DFT results

monoclinic (P21/c) Hf0.5Zr0.5O2 with La on 3.12% and Ga on 3.12% of cation sites and compensating vacancies on 1.56% of O sites, cell and ions relaxed to zero stress, single Hf15Zr15LaGaO63 SQS cell by DFT-LDA (remark: not checked against measurements) -> smallest pseudocubic lattice constant 5.074 Å, middle pseudocubic lattice parameter 5.154 Å, max(a_pc, b_pc, c_pc) 5.244 Å
gas-phase dissociative electron attachment e⁻ + Ta(NtBu)Br2 → TaBr2⁻ + NtBu by r2SCAN-D4//ωB97X-D3(BJ) (remark: not checked against measurements; a ground state's spin is unsure) -> thermochemical threshold at 0 K 4.73 eV
the gas-phase dissociative ionization e⁻ + InMe2 → InMe + CH3⁺ + 2 e⁻ by ωB97M-V//ωB97X-D3(BJ) (remark: not checked against measurements) -> thermochemical threshold at 0 K 10.85 eV
SiC (P63mc), single Shockley stacking fault (3,1) on (0001), 4H polytype, Zhdanov numbers counted towards the Si face, with 2×10²⁰ free holes per cm³ by LDA on r2SCAN geometries (remark: not checked against measurements) -> fault energy per unit area 17.6 mJ/m²
Al2Lu (Fd-3m, no. 227), disorder due to antisite defects, LRO parameter 0.76, ordered = 1, random = 0 by r2SCAN on PBEsol geometries -> electronic density of states at the Fermi energy, N(E_F) 0.50 states/(eV atom), energy per atom relative to the perfect crystal 0.165 eV per atom
dissociation of adsorbed SiH4 to adsorbed SiH3 and H on Rh(111) with 1.3 preadsorbed acetylacetonate ligands per nm², 1.57 nm² cell, acac: acetylacetonate by harmonic transition-state theory on RPBE//rev-vdW-DF2 (remark: the path may rise further; only an estimate, as no saddle converged; further bonds break past the saddle) -> log10 of the unblocked reaction probability per gas-surface encounter at 300 °C (no blocking by the layer) -3.6
Si(111) with a single hydrogen atom chemisorbed on each first-layer silicon atom, etch step (*Si)3Si• + CH3Cl(g) → (*Si)3SiCl + CH3(g) (the dangling bond taking Cl from CH3Cl), simulation box with 1.15 nm² in-plane area by HSE06-D3(BJ)//r2SCAN+rVV10 (remark: this method missed its lab check on barriers; semilocal DFT tends to lower or remove radicals' barriers) -> activation barrier relative to the adsorbed reactants 0.44 eV, transition-state energy relative to the separated reactants 0.19 eV, transition-state energy relative to the adsorbed products 0.74 eV, overall energy barrier (largest increase from any state to a subsequent one, including desorption) 0.44 eV
a-In–Ga–Zn–O with cation ratio In:Ga:Zn = 1:3:2, Zn atom (bonded to 4 O at 1.91 to 2.42 Å), undefected host, quenched structure no. 5 by HSE06 on r2SCAN geometries (remark: such values missed their lab check; a learned potential made the glass) -> zinc-67 quadrupolar coupling C_Q 38.7 MHz
chlorine transfer from adsorbed SiClN(CH3)2 to the Si-terminated (10-11) surface of hexagonal MoSi2 to form adsorbed SiN(CH3)2 by optB88-vdW//rev-vdW-DF2 (remark: not checked against measurements) -> reaction energy E_rxn, non-interacting separate adsorbates -0.24 eV
bare Cu(111), tricarbonyl(2,3-dimethylbutadiene)ruthenium adsorbed on a full inhibitor layer of aniline (bound by aniline → C6H6N* + ½ H2; 5.4 per nm²), 1.48 nm² cell, gas at 10 Pa by transition-state theory on rev-vdW-DF2//r2SCAN+rVV10 (remark: not checked against measurements; with estimated vibrations) -> log10 θ_eq of the intact molecule at 250 °C, neglecting reactions -11.3
oxidation of the Si-Si bond in the silicon cluster model Si(SiH3)2(OH)-SiH3 by H2O2 in aqueous solution, 1 M etchant, +6 explicit H2O, multi-step oxidation by r2SCAN-D4/SMD//B3LYP-D4 (remark: this method missed its lab check) -> ΔG‡(25 °C, largest rise from reactants or any earlier minimum) 68.4 kJ mol⁻¹, lg(k/s⁻¹) per bond from Eyring theory at 25 °C and c(etchant) = 1 mol/L 0.8
amorphous HfO2 with 6.7 OH/nm², reaction O-H* + HfCp2Me2 → O-Hf(C5H5)Me2* + CpH (HfCp2Me2 = bis(cyclopentadienyl)dimethylhafnium) at a full inhibitor layer of aniline (bound by aniline + OH* → C6H6N* + H2O; 4.2 per nm²), less one molecule per cell,, 1.19 nm² of surface per supercell by ωB97M-V//r2SCAN+rVV10 (remark: not checked against measurements; a surface atom is drawn up, over an unknown barrier; one patch of a glass that a learned potential made) -> reaction energy from the separated reactants to the adsorbed products 0.78 eV, overall energy change of reaction from isolated reactants to isolated products 0.97 eV
interstitially incorporated Ir in amorphous W36Si14N50, largest-void insertion with ionic relaxation, mean of the per-site values by DFT (r2SCAN) (remark: not checked against measurements; a learned potential made the glass; the glass settled further at some sites) -> heat of solution relative to bulk Ir 0.63 eV
one Fe atom on suspended single-layer 1H-WS2 with a vacancy cluster of one W plus its six nearest-neighbour S atoms by RPBE on r2SCAN+rVV10 geometries (remark: the same calculation in r2SCAN+rVV10 missed its lab check; the empty opening is metastable) -> binding energy at the most stable site, relative to the free atom (positive = bound) 5.74 eV, energy relative to an adatom on the pristine sheet at its deepest site -4.52 eV
amorphous SiO2 with 4.1 OH/nm², (cyclopentadienyl)trimethoxohafnium adsorbed, 1.45 nm² of surface per supercell by transition-state theory on optB88-vdW//r2SCAN+rVV10 (remark: not checked against measurements; one patch of a glass that a learned potential made; the slab has a lower form) -> Arrhenius desorption activation energy of the intact molecule at 250 °C 1.57 eV, log10 k_des (k_des in s⁻¹) for desorption of the intact molecule at 150 °C 3.4, log10 k_des (k_des in s⁻¹) for desorption of the intact molecule at 250 °C 7.0, log10 k_des (k_des in s⁻¹) for desorption of the intact molecule at 350 °C 9.4, log10 k_des (k_des in s⁻¹) for desorption of the intact molecule at 450 °C 11.1
AlN (0001) face with adsorbed fluorine (F/top-layer Al atomic ratio = 0.75), surface Al atom (bonded to F and 3 N; 1.7 Å below the adsorbate-free surface's top heavy atom; one of 2 alike) beside intact adsorbed HfCl4, adsorbate coverage of 1.00 per nm² by r2SCAN ΔSCF on r2SCAN+rVV10 geometries (remark: its lab check passed, but had no case like this; the slab has an unscreened polarization field; the slab's own field lowers the top's lines by roughly 0.55 eV against the substrate's; its calibration, in a metal, may not carry over; a bond of the surface opens) -> Al 2p3/2 XPS binding energy referred to the vacuum level of the surface before adsorption and calibrated to a single measured peak 79.74 eV